With DFT (r2SCAN), we obtain for an O atom (bonded to 4 In; 3.28 Å from the defect) at an O vacancy (charge 0; the missing O was bonded to 3 In; nearest metals In at 1.8 Å, In at 2.0 Å, In at 2.0 Å, Ga at 3.2 Å and In at 3.6 Å) in amorphous indium-gallium oxide (1:1 In:Ga) (remark: such values missed their lab check; a learned potential made the glass) a nuclear quadrupole coupling constant C_Q of ¹⁷O of 1.64 MHz and an electric-field-gradient (EFG) asymmetry η of 0.39.

Calculations on the elementary step Mo(NH2)(CO)3* → Mo(CO)3* + NH2* on the Mo/N termination of β-Mo2N(001) with r2SCAN+rVV10//rev-vdW-DF2 (remark: the same calculation in rev-vdW-DF2 missed its lab check) yield a forward barrier E$_a$,fwd, referenced to the adsorbed reactant of 0.78 eV.

Calculations on SrPtAs (#194) (r2SCAN-optimized geometry) with PBEsol + Boltzmann transport with a constant mean free path (remark: the same calculation in r2SCAN missed its lab check; so anisotropic that a polycrystal's value can lie far from the mean) yield a low-field ordinary Hall constant at 295 K for a field applied along the a direction (positive if hole-like) of 4.69 ×10⁻¹⁰ m³/C, a weak-field ordinary Hall constant at 295 K for a c-axis field (positive if hole-like) of 4.86 ×10⁻¹⁰ m³/C and an ordinary R$_H$ at 295 K (low-field limit, directional average, negative if electron-like) of 4.75 ×10⁻¹⁰ m³/C.

With optB88-vdW//rev-vdW-DF2, we obtain for splitting of chemisorbed CH$_3$CCH into adsorbed CH$_2$CCH and a hydrogen adatom on Si-terminated TaSi$_2$(10-12) (remark: not checked against measurements; the surface itself rearranges) an energy change of the surface reaction, each species adsorbed on its own of 0.19 eV.

Calculations on an N atom (in C8H12HfNO2; bonded to 2 C and Hf) of the adsorbed product of the step O-Hf(C5H5)(NMe2)2* + HCOOH → O-Hf(C5H5)(NMe2)(O2CH)* + HNMe2 (earlier: HfCp(NMe2)3 binds at O-H and loses NMe2 as HNMe2) on α-cristobalite SiO2(101) with 4.9 single silanols per nm² (coverage 0.61 per nm²) with PBEsol ΔSCF on r2SCAN+rVV10 geometries (remark: not checked against measurements; the product may have lower forms) yield a N 1s core-level shift relative to N bonded to 2 C and one Hf in gas-phase CpHf(NMe2)3 of 0.16 eV.

With harmonic transition-state theory on r2SCAN+rVV10//rev-vdW-DF2, we obtain for NH$_3$(a) + O(a) → NH$_2$(a) + OH(a) on NbSi$_2$(10-12) (Si-terminated) (remark: the same calculation in rev-vdW-DF2 missed its lab check on barriers; the barrier may be too low, as DFT didn't follow the whole path) a base-10 logarithm of the per-site reverse rate constant in s⁻¹ at 300 °C and unit coverages of 5.8.

With r2SCAN+rVV10//rev-vdW-DF2, we obtain for the reaction Ir(EtCp)(CO)2* + O* → Ir(cyclo[C(CHCH3)CHCHCHCH])(CO)2* + OH* on Ir(111) (remark: this method puts whole depositions too far uphill) an energy change of the surface reaction, each species adsorbed on its own of -0.56 eV.

Calculations on the gas-phase dissociative ionization e⁻ + Ru(allyl)(CO) → Ru(CO)⁺ + allyl + 2 e⁻ with PBE0-D3(BJ)//ωB97X-D3(BJ) (remark: not checked against measurements) yield a reaction threshold energy from thermochemistry at 0 K of 10.40 eV.

Calculations on a pseudomorphic Zr overlayer on Ta(100) (1 ML thick) with r2SCAN+rVV10 yield a Φ of 3.77 eV, a d$_{min}$ between first-ML atoms and substrate Ta of 2.91 angstrom, a mean Bader charge per first-layer atom of 0.50 e, an absolute value of the Hirshfeld-projected spin moment per atom, top layer of 0.22 Bohr magnetons and a top-layer d-band center, ε$_d$ − E$_F$ of 1.56 eV.

Calculations on an O atom (bonded to 1 Al at 1.80 Å, 1 Ga at 1.83 Å and 1 In at 2.14 Å; 2.6 Å from the defect's centre; 0.4 Å into the amorphous Al2O3 from the interface) at an O vacancy with added F (charge +1; 2.3 Å into the amorphous Al2O3 from the interface) in a stack of bilayer of a-Al$_2$O$_3$ on top of a-InGaZnO$_4$ with HSE06 ΔSCF (remark: atoms' shifts narrowly missed their lab check; one small model of the interface; the band offset between the layers probably has the wrong sign) yield an O 1s XPS peak shift toward higher binding energy from the average position inside the amorphous InGaZnO$_4$ before the defect is introduced of 0.80 eV.

Calculations on the product complex of the gas-phase ligand exchange ZnCl2 + Zn(C2H5)2 → Zn(C2H5)Cl + Zn(C2H5)Cl (singlet spin state) with PBE0-D3(BJ)//ωB97X-D3(BJ) (remark: not checked against measurements) yield a H(298 K) − ΣH(free reactants, 298 K) of -118.7 kJ/mol.

Calculations on an O atom (neighbours Ga at 1.84 Å (which has 4 O), Ga at 1.90 Å (5 O), Zn at 1.96 Å (5 O)) in a-InGaZnO (In:Ga:Zn = 2:1:2) (pristine, quenched model 3, 1 eV broadening, energies calibrated against the measured ZnO peak) with r2SCAN with half a core hole (remark: not checked against measurements; a learned potential made the glass) yield a peak absorption cross section at the oxygen K edge (1st peak out of 3) of 1.31 Mb, an oxygen K-edge photoabsorption cross section at peak 2 of 3 of 0.70 Mb and a σ$_{abs}$ at the 3rd of 3 O K-edge peaks of 0.53 Mb.